## As1 Cl1 Se1 [P3m1], at 4 GPa
rVV10 results
remark: without LO-TO splitting
ω_max(Γ): 275 cm-1

## Al3 In4 P7 [R3m]
optB86b-vdW results
calculated lowest direct band-gap energy E_dir: 1.283 eV

## Mo1 Ru1 V1 W1 [F-43m]
DFT (r2SCAN) results
cell volume per atom: 15 Å³/atom

## Cd2 Mg2 S1 Se5 Sn2 [Cm]
DFT (PBEsol) results
ΔH_f: -0.7 eV per atom

## Ag1 Cu4 Sn1 [F-43m]
optB86b-vdW results
ΔH_f: 0.0 eV per atom

## Hf2MnVPt4 [Cmmm], on the lattice of Mo2MnVPt4
DFT (PBEsol) results
lowest zone-center optical phonon frequency (negative if imaginary): 81.31 cm-1

## Br2 K1 Li4 N1 [R-3m]
hybrid DFT (HSE06) results
lowest zone-center optical phonon frequency (negative if imaginary): 66.98 cm-1

## Ca1 O1 Te1 Zn1 [P63mc]
DD-PBE0+SOC results
calculated lowest direct band-gap energy E_dir: 2.320 eV